First-principles data

r2SCAN gives La3CoAg2 in Cmmm a reflectance (λ = 450 nm) of 55 %, a reflectance (λ = 550 nm) of 58 %, a reflectance (λ = 633 nm) of 61 % and a reflectance (λ = 650 nm) of 61 %.